Simulation summary

HSE06 gives a Si vacancy near the interface of HfO2/SiO2 on Si(110) (6.5 Å into the Si from interface 4, the lower (110) face of Si against SiO2, at a site bonded to 4 Si) (remark: one site in one model; one charge is only metastable; a nearby site is lower; a lower state of another sort isn't counted; this method missed its lab check) a vertical charge transition level above the Si VBM (charge +2 → +1) of 0.03 eV, an E(q = +1, geometry of q = +2) − E(q = +1, relaxed geometry) of 0.20 eV, a vertical charge transition level above the Si VBM (charge +1 → +2) of -0.40 eV, an E(q = +2, geometry of q = +1) − E(q = +2, relaxed geometry) of 0.23 eV and a mass-weighted displacement ΔQ between charge states +2 and +1 of 2.7 amu^½ Å.

HSE06 gives V_O defect in the interface region of SiO₂ on Si(111) (2.2 Å into the amorphous SiO2 from interface 2, at a site bonded to 2 Si) (remark: one site in one model; a metastable level; the carrier is trapped on other atoms nearby; its rebonding leaves an atom further out short of a bond; this method missed its lab check) a vertical charge transition level above the Si VBM (charge +1 → +2) of -0.09 eV, an E(q = +2, geometry of q = +1) − E(q = +2, relaxed geometry) of 0.25 eV and a mass-weighted displacement ΔQ between charge states +2 and +1 of 2.8 amu^½ Å.